| formula | space group | case | functional | result |
|---|---|---|---|---|
| Fe1 Mn1 Ni2 | Pmmm, #47 | (110) surface plane, film thickness 8.3 Å | DFT-PBE | mean nearest-neighbor separation 2.422 Å; separation of the film's two opposite outermost atomic planes 6.639 Å; shortest interatomic contact 2.392 Å |
| Al2 Ru1 | I4/mmm, #139 | (110) surface plane, film thickness 17.8 Å | DFT-r2SCAN | mean nearest-neighbor separation 2.554 Å; separation of the film's two opposite outermost atomic planes 15.54 Å; shortest interatomic contact 2.501 Å |
| gallium telluride | R3m, #160 | 2D sheet, 2 monolayers | rev-vdW-DF2 | mean nearest-neighbor separation 2.571 Å; thickness excluding van der Waals radii 13.41 Å; average layer-to-layer distance 8.405 Å |
| fct iron platinum | - | (101) surface plane, film thickness 10.9 Å | DFT-PBEsol | mean nearest-neighbor separation 2.619 Å; separation of the film's two opposite outermost atomic planes 8.666 Å; shortest interatomic contact 2.608 Å |
| Sr2ZrTiO6 | I4/m | (100) surface, 8.3 Å film | DFT (LDA) | mean nearest-neighbor separation 2.022 Å; separation of the film's two opposite outermost atomic planes 7.524 Å; shortest interatomic contact 1.749 Å |
| WTiO4 | Imm2 | (100) surface, 8.0 Å film | DFT-PBE | mean nearest-neighbor separation 1.870 Å; separation of the film's two opposite outermost atomic planes 6.418 Å; shortest interatomic contact 1.835 Å |
| BeCdSSe | R3m | (11-20) surface, 5.8 Å film | DFT-PBEsol | mean nearest-neighbor separation 2.180 Å; separation of the film's two opposite outermost atomic planes 4.339 Å; shortest interatomic contact 2.003 Å |
| CsCl-type CoFe | - | (110) surface plane, film thickness 10.0 Å | DFT-PBE | mean nearest-neighbor separation 2.431 Å; separation of the film's two opposite outermost atomic planes 8.115 Å; shortest interatomic contact 2.371 Å |